At the band alignment (HSE06, as a correction to r2SCAN+rVV10) level, a (001)-oriented surface of NaAlMo2O8 (sodium aluminum molybdate) in C2/c, no. 15 (atoms: as cut, against: CdTe) shows a barrier for electrons from CdTe by HSE06 of 1.97 eV, a barrier for holes from CdTe by HSE06 of 1.78 eV and a limiting barrier from CdTe by HSE06 of 1.78 eV.
At the band alignment (HSE06, as a correction to r2SCAN+rVV10) level, a (0001)-oriented surface of ilmenite cadmium titanium oxide in R-3, no. 148 (atoms: as cut, against: CdTe) shows a barrier for electrons from CdTe by HSE06 of 4.05 eV, a barrier for holes from CdTe by HSE06 of -0.98 eV and a limiting barrier from CdTe by HSE06 of -0.98 eV.